At the DFT (r2SCAN) level, a niobium atom occupying a titanium lattice site (Nb(Ti)) (next to 12 Ti) in Ti4Zn in I4/mmm (1/20 substitution) shows a lattice parameter along the a axis of 2.901 Å, a lattice parameter c of 19.72 Å, an average nearest-neighbor distance at the 12-coordinate dopant site of 2.923 Å and a per-atom volume change ΔV/V_0 of 0.075 %.
At the DFT (r2SCAN) level, S substituting for N in HgCoC4N4Se4 in P1 (1 in 8) shows a total spin magnetic moment of the cell of 5 Bohr magnetons and a largest on-site spin moment of 2.477 Bohr magnetons.
According to r²SCAN+SOC, Ag substituting for Mg in MgY4Ga3 in P4/mmm (1 in 4) (remark: doubtful: it includes the strain energy of another functional's geometry) has a ΔE_sub of -0.6 eV.
At the hybrid DFT (HSE06) level, the (100) surface of CaCu2GeS4 in I-42m (11.6 Å film) shows a surface energy γ of 0.7 J m⁻².
According to mBEEF, Zn2PCl in I-42d has a hole effective mass m_h* harmonically averaged over directions of 1.002 m₀.
According to r²SCAN+rVV10, Co3In2O8 in C2/m has a magnetic moment per atom of 0.1 Bohr magnetons per atom.
At the WC level, a (11-20)-oriented surface of RbScS2 in R-3m (t_film = 5.7 Å) shows a surface energy γ of 0.7 J m⁻².
At the PET-OMat-S (machine-learned potential) level, MgY4Zn2Al in R-3m shows a wavenumber of the lowest-lying optical phonon at the Brillouin zone centre (negative if imaginary) of 75.75 cm-1.